Computed values

Within r²SCAN+U, CoO12P4 (P-1, No. 2) is found to have an electrons per atom (filled shells, Co 3d) of 6.7, a band centre from the valence band top (filled shells, Co 3d) of -4.80 eV, an electrons per atom (filled shells, P 3p) of 1.1, a band centre from the valence band top (filled shells, P 3p) of -5.84 eV, an electrons per atom (filled shells, O 2p) of 5.0 and a band centre from the valence band top (filled shells, O 2p) of -3.11 eV. Within r²SCAN+rVV10, Pu2Rb3Te6Th (C2/m, No. 12) is found to have an electrons per atom (filled shells, Rb 4p) of 6.0, a band centre from the Fermi level (filled shells, Rb 4p) of -12.58 eV, an electrons per atom (filled shells, Th 6d) of 2.4, an electrons per atom (filled shells, Th 5f) of 0.6, a band centre from the Fermi level (filled shells, Th 5f) of -2.53 eV and an electrons per atom (filled shells, Pu 6d) of 1.8. Cu4Si2Y3 (P-62m, No. 189) was studied in r²SCAN, where its mean interband ε2 from 800 to 2500 nm equals 18. Bi4Mg10Pt (I4/m, No. 87) was studied in r²SCAN shifted to the HSE06 gap + spin-orbit coupling, where its refractive index at long wavelengths equals 4.90, its electronic permittivity equals 24.0, its refractive index at 589 nm equals 4.26, its birefringence at long wavelengths equals 0.089, its birefringence at 589 nm equals 0.025 and its onset of direct absorption at 1 per μm equals 0.24 eV. Within r²SCAN, Au6Ba2GeNi (R-3m, No. 166) is found to have a volume of 23.8 Å³ per atom. Within r²SCAN, AgBaF4 (I4/mcm, No. 140) is found to have a hole mass (in the ab plane) of 16 m_e. Within r²SCAN, Ti4PdBi2 (I4/mcm) is found to have a states at Fermi level with spin-orbit coupling of 0.64 per eV per atom. Within r²SCAN, CeHg2 (P6/mmm, No. 191) is found to have a formation energy of -0.51 eV per atom. AgCd2InSe4 (I-42m, No. 121) was studied in r²SCAN+rVV10, where its field gradient Vzz (Ag) equals 2.24 ×10²¹ V/m², its field gradient's asymmetry (Ag) equals 0.00, its field gradient Vzz (Cd) equals 0.28 ×10²¹ V/m², its field gradient's asymmetry (Cd) equals 0.00, its field gradient Vzz (In) equals -0.57 ×10²¹ V/m² and its field gradient's asymmetry (In) equals 0.00. BaPd2Pt (R-3m) was studied in r²SCAN, where its states at the Fermi level equals 0.68 per eV per atom. Within r²SCAN, GdY3S6 (P21/m) is found to have a magnetisation of 0.35 T. Cs2KLuAs2 (Ibam) was studied in r²SCAN+rVV10, where its field gradient Vzz (Cs) equals -5.77 ×10²¹ V/m², its field gradient's asymmetry (Cs) equals 0.82, its quadrupole coupling size (Cs) equals 0.479 MHz, its highest NQR line (Cs) equals 0.095 MHz, its field gradient Vzz (K) equals -3.46 ×10²¹ V/m² and its field gradient's asymmetry (K) equals 0.30. Within r²SCAN, AgAu4Sn (C2/m, No. 12) is found to have a resistivity times mean free path along worst axis of 11.9 ×10⁻¹⁶ Ω m². AuGaOY4 (Cmcm, No. 63) was studied in r²SCAN, where its quadrupole coupling size (O) equals 2.00 MHz and its highest NQR line (O) equals 0.601 MHz. Cl4CsF (C2/m, No. 12) was studied in r²SCAN, where its r2SCAN gap without the coupling equals 2.61 eV. Li8Nd7Ge10 (Cmmm) was studied in r²SCAN, where its formation energy equals -0.78 eV per atom.